Simulation summary

At the r2SCAN level, Rb3FeO3 (C2/m) shows a mean atomic volume of 20.0 Å^3/atom.